Calculated properties

Ga<sub>5</sub>AlPAs<sub>2</sub>Sb<sub>3</sub> in Pm
functional: PBE
mixing energy relative to Ga<sub>6</sub>PAs<sub>2</sub>Sb<sub>3</sub> and Al<sub>6</sub>PAs<sub>2</sub>Sb<sub>3</sub> in the Pm structure: 9.048 meV per atom